Calculated properties

1. MgO (magnesium oxide), Ag replacing Mg, defect charge of -1: r2SCAN Ag self-force constant (same in all directions) 9.1 eV/Å²